Simulation summary

Compound, Symmetry, Case, Functional, Remark, Result, experimental value
LaCo6Ni6B6, R-3m, -, "a learned potential, at 300 K with vibrations, on a structure that the potential relaxed and DFT didn't", -, V(300 K) from an ML potential including phonons 10.12 A^3/atom, -
SrSnO3 (strontium stannate), "Imma, No. 74", -, r²SCAN, -, effective mass of electrons 0.34 m_e, -
olivine-type calcium thiosilicate, -, -, PBEsol, -, magnetic moment per atom 0.0 μ_B/atom, -
CaAg2Ge2, "I4/mmm, No. 139", -, r²SCAN, -, magnetic moment per atom 0.0 μ_B/atom, -
AgInTe2, Pmc21, -, r²SCAN+rVV10, -, ρ 5.94 g/cm^3; energy above the convex hull of competing phases 9 meV per atom; energy of cohesion 3.02 eV/atom, "AgInTe2 (I-42d): cohesive energy = 2.68 eV per atom (heat of atomization); AgInTe2 (chalcopyrite, I-42d): density = 6.12 g/cm³ (X-ray)"
CsInSe2, "I-4m2, No. 119", -, r²SCAN+rVV10, -, ρ 5.19 g/cm^3; energy of cohesion 3.32 eV/atom, -
Ba4Hf3PoO12, R-3, -, "a calculation of effective masses (r²SCAN on HSE06's structure, without spin-orbit coupling)", -, hole effective mass in the lightest direction 1.43 m_e; m_h* along the heaviest direction 1.69 m_e; separation ΔE between the top valence band and the next lower band at the hole band edge 1.15 eV; minimum energy separation to the next conduction band for states near the CBM 0.00 eV; minimum splitting between the top two valence bands near the VBM 1.01 eV; absolute CBM offset between spin channels 0.00 eV, -
TlSbAs4S2, "Pc, No. 7", -, r²SCAN+rVV10, -, heat of formation -0.2 eV/atom, -
PbBi2Po2Te2, "R-3m, No. 166", -, HSE06, -, theoretical electronic band gap 0.4 eV, -
Na3V5O14, P31m, -, r²SCAN, -, volume 14 A^3/atom, -
Ra2SrI6, "Immm, No. 71", -, r²SCAN+rVV10, without LO-TO splitting, highest phonon wavenumber at q = 0 (without LO–TO splitting) 95 1/cm, -
Na2POS2, C2/m, -, HSE06, -, theoretical minimum direct band gap 4.29 eV, -
Li2SrHfF8, "I-4, No. 82", -, DD-r²SCANH with spin-orbit coupling, -, DD-r²SCANH E_g(min. direct) − E_g(fundamental) 0.07 eV, -
ZnAl2GeN4, "Pmn2_1, No. 31", -, r²SCAN+rVV10, -, volume 11 A^3/atom, -
Tl2PtSiS4, I4/mcm, -, HSE06, -, theoretical minimum direct band gap 1.53 eV, -
BaSnGe4, "P6/mmm, No. 191", -, r²SCAN, -, planar-surface α_s 28 %; LSPR quality factor −ε′/ε″ (λ = 800 nm) 1.49; reflectance R at λ = 800 nm 72 %; luminous transmittance in daylight (10 nm film) 25 %, -
CICl3, "R3m, No. 160", -, r²SCAN+D4, -, heat of formation -0.1 eV/atom, -
half-Heusler titanium nickel tin, -, temperature: 300, r²SCAN, -, "phonon thermal conductivity κ_ph in the direction where it is highest, from the Boltzmann equation with r2SCAN at 300 K 17.70 W/(m·K); smallest eigenvalue of the κ_L tensor at 300 K (r2SCAN-BTE) 17.70 W/(m·K); κ_ph anisotropy ratio (max/min, 300 K, r2SCAN-BTE) 1.00; Tr(κ_L)/3 of the isotopically pure material at 300 K (BTE, r2SCAN functional) 18.71 W/(m·K); mean fractional phonon linewidth at T = 300 K from r²SCAN Boltzmann transport calculations 0.6 %; wave-like tunneling fraction of the lattice thermal conductivity at 300 K from the Boltzmann transport equation with r2SCAN 0.0 %", -
Na3Cu3OTe2, "P31m, No. 157", -, r²SCAN, -, magnetic moment per atom 0.0 μ_B/atom, -
Na2CaSnTe4, "I-42m, No. 121", -, r²SCAN+rVV10, -, ρ 4.76 g/cm^3; energy above the convex hull of competing phases 48 meV per atom; energy of cohesion 3.19 eV/atom, -
MgAgAl, "Pnma, No. 62", -, r²SCAN, -, heat of formation -0.1 eV/atom, -
Ba2H3I, P-3m1, -, r²SCAN, -, ρ 4.71 g/cm^3; energy above the convex hull of competing phases -13 meV per atom; energy of cohesion 3.11 eV/atom, -
Mo2O6·H2O, "P2_1, No. 4", -, r²SCAN+rVV10, -, heat of formation -1.8 eV/atom, -
KLuZn2Ge2, "P-6m2, No. 187", -, r²SCAN, -, ρ 5.81 g/cm^3; energy of cohesion 3.02 eV/atom; Fermi-level density of states 0.46 per eV per atom, -